Calculated properties

At the LMBJ level, CaPtAs2O8 (#12) (remark: doubtful) shows a hole eff. mass (directional harmonic avg.) of 3.342 m_e. At the MS2 level, zirconium monogermanide (#225) shows a formation energy from the elements of -0.8 eV per atom. According to DFT (PBEsol), WRuCo2 (#119) has an average volume per atom of 12 Å³ per atom. According to DFT (PBEsol), K2CaHfS4 (#10) has a formation energy from the elements of -1.7 eV per atom.